ordered TiS$_{1.5}$Se$_{0.5}$ (P3m1), fixed Mo$_2$S$_3$Se cell; r²SCAN+rVV10; density of states within about 0.2 eV of the Fermi level 0.275 states/eV per atom
Nb3CN2 (P-6m2), -1.5% biaxial strain in the (0001) plane; DFT-PBE; volume 10.8 Å³ per atom